DFT results

At the HSEsol level, As substituting for Sb (4-fold site) in Sr2Ag4BiSb3 [C222] (1 in 9) (remark: doubtful) shows an average DOS within approximately ±0.4 eV of the Fermi level of 0.207 states/eV per atom. At the WC level, Si-site Pd in CN4Si2 [Pc, monoclinic] (on 1 of 8 sublattice sites) (remark: doubtful: it includes the strain energy of another functional's geometry) shows a substitution energy of 7.1 eV. At the PBEsol level, CuPt4Rh5Ru10 [Pm, monoclinic] (near pair) shows an average DOS within approximately ±0.4 eV of the Fermi level of 1.127 states/eV per atom and a pair interaction energy E_int (negative values indicate attraction) of 0.026 eV. According to r2SCAN, AgAu3Sn3 [R-3, rhombohedral] has a bulk modulus K of 65 GPa. At the PBEsol+DMFT level, Si-site Cu in β-Lu2O7Si2 (on 1 of 6 sublattice sites) shows a maximum long-time d-shell magnetic moment in the paramagnetic phase of 1.722 μB and a largest unscreened (instantaneous) d-shell local moment of 1.829 μB. At the r2SCAN+D3(BJ)-ATM level, a neutral Cu-on-Mg antisite in Mg2Pd3Cu3 [Pmmm] (32-atom cell, from the pure elements) shows a defect formation energy of 1.2 eV. At the HSE06 level, Nb4Co3IrPb4 [P-43m] shows an atomic volume of 19 Å³/atom. According to vdW-DF2, Ga4SSeSi2 [I-4, tetragonal] has a conduction-band effective mass of 0.03 m0. At the r2SCAN level, the (101) facet of Hf3InZn2 [P4/mmm, tetragonal] (t_film = 11.7 Å) shows an average DOS within approximately ±0.2 eV of the Fermi level of 0.993 states/eV per atom. According to HSE06, the (11-20) facet of CdSe2Te2Zn3 [R3m, rhombohedral] (t_film = 10.5 Å) has an average distance from each atom to its closest neighbor of 2.525 Å, a distance between the top and bottom atomic planes of the slab of 9.128 Å and a smallest interatomic separation of 2.388 Å. According to PBEsol+DMFT, Mn-site Ni in full-Heusler Co2GaMn (on 1 of 8 sublattice sites) has a maximum long-time d-shell magnetic moment in the paramagnetic phase of 3.260 μB and a largest unscreened (instantaneous) d-shell local moment of 3.478 μB. According to HSE06, the (110) facet of ordered Mg0.5Zn0.5Se [Pna2_1, orthorhombic] (t_film = 10.7 Å) has a calculated bandgap of 2.9 eV. According to HSE06, Hg substituting for Na in Na2AgP [Cmcm] (1 in 16) (remark: doubtful: it includes the strain energy of another functional's geometry) has a substitution energy of 1.5 eV. According to r2SCAN+rVV10, neutral Cr on the Ir site (site 2 of 2) in CrIr6Ti [P-6m2, hexagonal] (pure-element reservoirs, 24-atom supercell) (remark: doubtful: it includes the strain energy of another functional's geometry) has a defect formation energy of 0.3 eV. According to r2SCAN+rVV10, AlC2Hf3 MAX phase has an average DOS within approximately ±0.4 eV of the Fermi level of 0.229 states/eV per atom. At the r2SCAN level, F-site Cl in FNPd [P-1, triclinic] (on 1 of 12 sublattice sites) (remark: doubtful: it relaxed to a cell whose proportions differ from the given one's by over 8%) shows an average DOS within approximately ±0.4 eV of the Fermi level of 0.224 states/eV per atom. At the r2SCAN level, B2GeMn5 [I4/mcm, tetragonal] shows an atomic volume of 11 Å³/atom. According to r2SCAN, BaCoMnP2 [I-4m2, tetragonal] has a C33 of 121.6 GPa, a C44 of 52.75 GPa, a Poisson's ratio (Voigt–Reuss–Hill average) of 0.244, a longitudinal acoustic velocity (polycrystalline average) of 5.487 km/s, a S-wave velocity of the polycrystalline material of 3.194 km/s and a Debye temperature Θ_D from the average sound velocity of 403.0 K. According to PBEsol, the (110) facet of AgCa3Mg2 [P4/mmm, tetragonal] (t_film = 10.5 Å) has a surface energy γ of 0.6 J m⁻². According to r2SCAN+rVV10, a nanosheet of ordered PtS0.75Se1.25 (remark: doubtful) has an electron affinity χ of 4.2 eV. According to r2SCAN, Sc-site Zr in LaSc2Zn [P4/mmm, tetragonal] (on 1 of 16 sublattice sites) has a substitution energy of 0.3 eV. At the PBEsol level, SiZr8 [I4/mmm, tetragonal] shows a formation energy from the elements of -0.2 eV/atom. According to rev-vdW-DF2, Al2Br2I4Sn [P1, triclinic] has a mixing energy relative to Al2SnI6 and Al2SnBr6 in the R3 structure of 1.488 meV atom⁻¹. At the r2SCAN level, the (110) facet of Mo5V4 [C2/m, monoclinic] (t_film = 11.2 Å) shows an average DOS within approximately ±0.2 eV of the Fermi level of 0.812 states/eV per atom. At the GW (G0W0@r2SCAN) level, matlockite-type CaClF ((001) biaxial strain, ε_∥ = +1.2%) shows a calculated largest gap near E_F of 9.145 eV and a calculated energy gap between occupied and unoccupied states of 9.145 eV. At the PBEsol level, Al5Ba5Sn [P-6m2, hexagonal] (remark: doubtful) shows an average DOS within approximately ±0.4 eV of the Fermi level of 0.474 states/eV per atom. At the BEEF-vdW level, the (010) surface of BaRh2Si2 [P21/c] (13.3 Å film) (remark: doubtful: it includes the strain energy of another functional's geometry) shows a surface energy γ of 1.2 J m⁻². At the r2SCAN level, Ga-site Si in Ba2GaMg2 [P-1, triclinic] (on 1 of 6 sublattice sites) shows an average DOS within approximately ±0.4 eV of the Fermi level of 0.588 states/eV per atom. According to HSE06, a (001) slab of Mg2NiY (approximately 12 Å thick, indexed in the ordered unit cell, with In on the outermost Mg sites) has an average DOS within approximately ±0.2 eV of the Fermi level of 0.565 states/eV per atom. At the optB88-vdW level, Ge-site Sb in GeIrTi [P-6m2, hexagonal] (on 1 of 12 sublattice sites) (remark: doubtful: it includes the strain energy of another functional's geometry) shows a substitution energy of 1.2 eV. At the r2SCAN level, Pb-site Sr in AuNaPbTe2 [P-1, triclinic] (on 1 of 6 sublattice sites) shows a substitution energy of -3.0 eV. According to PBEsol, B2NP [Pmc2_1, orthorhombic] has a lowest optical phonon frequency at Γ (imaginary shown as negative) of 241.9 1/cm.